Simulation summary

MgZn2STeSe (C2); optB88-vdW (remark: doubtful: it includes the strain energy of another functional's geometry); energy of mixing ΔE_mix (reference states: MgZn2SSe2 and MgZn2STe2, both in space group Imm2): 6.944 meV per atom